Computed values

L10 AuCu (P4/mmm), (110) surface, 6.1 Å film
functional: LDA
near-Fermi-level density of states (DOS, window half-width ≈ 0.2 eV): 0.322 states/eV per atom

r-BN (R3m), sheet, 4 layers
functional: LDA
harmonic mean of the directional hole effective masses: 1.095 mₑ

FePtPd2Ni2 (C2)
functional: PBE
near-Fermi-level density of states (DOS, window half-width ≈ 0.2 eV): 0.979 states/eV per atom
spin polarisation near the Fermi level: -64.24 %
largest local spin magnetic moment μ_spin: 3.078 μB

monoclinic Zr3S4Se2 (C2/m)
functional: PBE+D3(BJ)
highest Γ-point phonon frequency of the simulation cell: 317.7 cm^-1

monoclinic Ga2TiHfAs2 (C2), Zr-on-Ti substitution (Zr_Ti), substitution level 1/6
functional: r²SCAN
near-Fermi-level density of states (DOS, window half-width ≈ 0.4 eV): 0.298 states/eV per atom

In2GaAlP4 (I-4)
functional: PBEsol
unit-cell parameter a: 5.669 Å
unit cell dimension c: 11.27 Å

trigonal Hg2Cd2SeTe3 (P3m1), As-on-Se substitution (As_Se), substitution level 1/4
functional: LDA
remark: doubtful: the moment doesn't fit the electron count, so bands are partly filled on this k-mesh
theoretical gap between the highest occupied and lowest unoccupied levels: 0.000 eV

YScNb2O8 (P2)
functional: HSE06
theoretical widest band gap in the vicinity of the Fermi level: 4.936 eV
theoretical gap between the highest occupied and lowest unoccupied levels: 4.936 eV

GeSiN2O (Cm), (010) surface, 7.5 Å film
functional: HSE03
theoretical energy gap: 2.54 eV

face-centered cubic palladium
functional: PBE
remark: doubtful
near-Fermi-level density of states (DOS, window half-width ≈ 0.4 eV): 1.606 states/eV per atom

MnP-type IrSi (Pnma)
functional: r2SCAN+SOC
near-Fermi-level density of states (DOS, window half-width ≈ 0.2 eV): 0.373 states/eV per atom

CsKY2Cd2N4 (I-42m)
functional: r²SCAN
bulk modulus B_0: 42 GPa

tetragonal LiInO (P4/mmm), Cd-on-In substitution (Cd_In), -1.5% biaxial strain in the (001) plane (indexed on the ordered cell), 1 in 8
functional: LAK
remark: doubtful: it includes the strain energy of another functional's geometry
substitutional energy: 0.48 eV

V2Hf2S3Se5, two-dimensional (2D) nanosheet
functional: PBEsol
unit-cell parameter a: 3.446 Å
b lattice parameter: 11.97 Å
average distance from each atom to its closest neighbor: 2.470 Å
vertical distance between the top and bottom atoms: 3.312 Å
avg. distance from Hf to its 6 NNs: 2.557 Å

Al4PAs3 (Pmm2), neutral Al vacancy (next to 4 As), under -2.4% of biaxial strain in the (001) plane, 32-atom cell
functional: LDA
remark: doubtful
cell spin magnetic moment: 0.000 μB
largest local spin magnetic moment μ_spin: 0.000 μB

rhombohedral Sb2Se2Te (R-3m), two-dimensional (2D) nanosheet, 2-layer stack
functional: HSE06
CBM depth below vacuum: 4.63 eV

monoclinic GaAlIn2P2As2 (Pm)
functional: GFN1-xTB (tight binding)
E_mix (ref. InGaPAs and InAlPAs, both Pmn21): -16.71 meV/atom

body-centered cubic gold(1 1 1) surface, slab thickness = 8.6 Å
functional: PET-OMAD-S (machine-learned potential)
surface energy per unit area: 1.17 J m-2
experimental value: Au (fcc, Fm-3m): mean surface energy 1.4 J/m² (solid surface tension)

rhombohedral B2AsSb (R3m), neutral vacancy on the As sublattice (V_As), supercell size: 28 atoms
functional: PBE0
theoretical gap between the highest occupied and lowest unoccupied levels: 0.000 eV
cell spin magnetic moment: 1 μB
largest local spin magnetic moment μ_spin: 0.227 μB

CaBiS2F (P4/nmm), sheet, 1 layer
functional: PBEsol+D3(BJ)
theoretical smallest direct gap: 0.668 eV

monoclinic Ge2STe (Cm), neutral S-on-Ge antisite defect (S_Ge) (next to 2 S and 1 Te), 36-site supercell, all Δμ = 0 relative to the elemental phases
functional: r²SCAN
remark: doubtful: it includes the strain energy of another functional's geometry
E_f: 0.67 eV

BiSb3Se2Te4 (Cm), As substituting for Te (site 1 of 4), 1 in 12
functional: PBEsol+D3(BJ)
theoretical gap between the highest occupied and lowest unoccupied levels: 0.000 eV

orthorhombic NbTaAs2 (Imm2)
functional: PET-MAD-S 1.6 (machine-learned potential)
bulk modulus B_0: 155 GPa

rhombohedral Ge3Si (R3m), Sb-on-Si substitution (Sb_Si), substitution level 1/7
functional: PBE
remark: doubtful: it includes the strain energy of another functional's geometry
substitutional energy: 0.68 eV

pyrite-type platinum diarsenide, Ir-on-Pt substitution (Ir_Pt), substitution level 1/8
functional: WC
remark: doubtful: it includes the strain energy of another functional's geometry
substitutional energy: 0.31 eV

ReO3-type molybdenum(VI) oxide (Pm-3m), neutral vacancy on the O sublattice (V_O), O-rich environment, 32 atoms per supercell
functional: PBEsol
E_f: 1.74 eV

MgTa2O6 (P42/mnm), (001) surface, 4.6 Å film
functional: HSE06@PBE
ionization potential (IP): 8.71 eV

orthorhombic NbTi2Hf2N5 (Imm2)
functional: PBE
remark: doubtful: it includes the strain energy of another functional's geometry
formation energy: -1.56 eV/atom

Zr3Hf2S10, two-dimensional (2D) nanosheet
functional: r²SCAN
ionization potential (IP): 6.78 eV

trigonal CrMo3N4 (P-3m1), neutral native N interstitial (N_i), 32-site supercell, all Δμ = 0 relative to the elemental phases
functional: r²SCAN
remark: doubtful: it includes the strain energy of another functional's geometry
E_f: 1.75 eV

tetragonal AlBP2 (P-4m2)
functional: PBE
remark: doubtful
mean electronic dielectric constant ε_∞: 9.870
n_∞ (orientational average): 3.142

β-gallium nitride(1 1 0) surface, slab thickness = 6.4 Å
functional: PBE0@PBE
CBM depth below vacuum: 3.70 eV
experimental value: GaN (P63mc): electron affinity 4.07 eV